Simulation summary

| crystal | symmetry | theory | remark | E − E(Fm3̄m) [meV per atom] |
|---|---|---|---|---|
| Cu₂Te (copper(I) telluride) | Imm2, orthorhombic | rVV10 | doubtful: it includes the strain energy of another functional's geometry | -8.55 |